{"compound": "monolayer GeSe in contact with NbS2", "method": "r2SCAN+rVV10 with HSE06 band edges", "remark": "this method failed a lab check: a barrier's change between two contacts, against spectra", "electron barrier [eV]": 1.86, "hole barrier [eV]": 0.0115}
{"compound": "junction between Si0.5625Ge0.4375 and Si0.25Ge0.75, pseudomorphic on Si(001)", "method": "HSE06 + SOC", "electron barrier from the first layer into the second [eV]": 0.125, "hole barrier from the first layer into the second [eV]": -0.333, "calculated first layer's gap [eV]": 0.816, "calculated second layer's gap [eV]": 0.608}